1. CdHgSe2 in Cm, +1.5% biaxial strain in the (001) plane: PBEsol average volume per atom 28.8 Å³/atom
2. CaO3 in Aea2, no. 41, (001) biaxial strain, ε = +1%: SevenNet-0 (machine-learned potential) E_strained − E_unstrained 0.741 meV per atom, average in-plane stress (tensile positive) 0.913 GPa